Simulation summary

formula  symmetry  theory  remark  result
AgPt2Zn  I-4m2  DFT (PBEsol)  -  N(E) within ~0.2 eV of E_F 0.558 states/eV per atom; average Fermi velocity 4.559 10⁵ m/s; shear modulus (VRH average) 45.38 GPa; Young's modulus E in the Hill approximation 126.3 GPa; elastic stiffness coefficient c11 222.9 GPa; elastic stiffness coefficient c12 173.9 GPa
VAu₃  I4/mmm, No. 139  BLYP  not the ground state  N(E) within ~0.2 eV of E_F 1.075 states/eV per atom; average Fermi velocity 2.537 10⁵ m/s; spin polarization near the Fermi level 55.21 %; largest atomic spin magnetic moment 2.314 μ_B
MgV₃N  Pm-3m, No. 221  PBEsol+SOC  -  N(E) within ~0.2 eV of E_F 1.482 states/eV per atom
YIr2B2C  I4/mmm  hybrid DFT (HSE06)  -  N(E) within ~0.2 eV of E_F 0.266 states/eV per atom